DFT results

Compound; Symmetry; Functional; Result
MAX-phase V2GaC; -; r2SCAN meta-GGA; r2SCAN electron-phonon resistivity at 300 K in the lowest-resistivity direction 17.50 uOhm cm
cubic BaZn; Pm-3m; r2SCAN meta-GGA; r2SCAN electron-phonon resistivity at 300 K in the lowest-resistivity direction 27.56 uOhm cm
tetragonal LaPd4Te2; P4_2/mnm; r2SCAN meta-GGA; r2SCAN electron-phonon resistivity at 300 K in the lowest-resistivity direction 45.34 uOhm cm
orthorhombic Ti5B6; Cmmm; r2SCAN meta-GGA; r2SCAN electron-phonon resistivity at 300 K in the lowest-resistivity direction 9.61 uOhm cm
orthorhombic Zr4SiC2; Cmcm; r2SCAN meta-GGA; "r2SCAN electron-phonon resistivity at 300 K in the lowest-resistivity direction 34.31 uOhm cm; resistivity anisotropy ρ_max/ρ_min (r2SCAN) 1.88; Ziman resistivity ρ_e-ph at T = 77 K (r²SCAN) 4.71 uOhm cm; temperature coefficient of the phonon-limited resistivity at 300 K in r2SCAN 0.419 % per K; Drude mean free time of electrons at 300 K from the r2SCAN functional 10.4 fs; plasma energy ħω_p (r2SCAN) 3.17 eV"